Computed values

amorphous In-Ga-Zn oxide (In:Ga:Zn = 2:1:1), O atom (of a hydroxyl; neighbours Ga at 1.98 Å (which has 4 O), Zn at 2.26 Å (5 O), In at 2.28 Å (6 O); H at 1.016 Å; 1.02 Å from the defect) at interstitial H (charge +1; as a hydroxyl; nearest metals Ga at 2.3 Å, Zn at 2.5 Å, In at 2.7 Å, Ga at 2.7 Å and Zn at 2.8 Å) by r²SCAN ΔSCF (remark: a learned potential made the glass; without the cell's charged background, about 0.2 eV higher per unit of positive charge) → XPS chemical shift ΔE_b of the O 1s level relative to its mean in the defect-free film 1.42 eV
amorphous SiO2 on an amorphous InGaZnO4 substrate, O atom (bonded to 2 Si at 1.59 to 1.63 Å with an angle of 158°; 2.9 Å from the defect's centre; 1.8 Å into the amorphous SiO2 from the interface) at an O vacancy with added Cl (charge +1; 0.6 Å into the amorphous InGaZnO4 from the interface) in a stack by PBEsol ΔSCF on HSE06 geometries (remark: atoms' shifts narrowly missed their lab check; one small model of the interface; includes a wider rearrangement of the stack) → ΔBE (O 1s, same atom, with defect minus without) 0.49 eV, contribution of initial-state effects to the oxygen 1s XPS shift compared with the same atom without the defect 0.51 eV, O 1s ΔBE, final-state part (with defect minus without, same atom) -0.02 eV